Simulation summary

When L10 AuCu (+2% [100] uniaxial strain) is calculated with PBEsol (remark: doubtful), the energy difference ΔE with respect to the unstrained lattice is 1.936 meV/atom.
We ran rVV10 on NaTaOCl4 (space group C2) (biaxially strained by -1.6% in the (100) plane) and found that its b-axis lattice constant is 3.818 Å, its lattice parameter c is 6.760 Å, its density ρ is 3.893 g/cc, its average distance from each atom to its closest neighbor is 2.355 Å, its minimum first-shell distance around O is 1.906 Å and its distance from oxygen to the furthest atom in its first coordination sphere is 1.912 Å.
When RhCoP (space group P4/nmm) is calculated with PBEsol, the formation energy per atom is -0.73 eV atom⁻¹.
We ran HLE16 on FrRbLuInI6 (space group F-43m) and found that its mean electronic dielectric constant ε∞ is 3.174, its static refractive index n(0) averaged over directions is 1.782 and its refractive index difference ne − no is 0.000.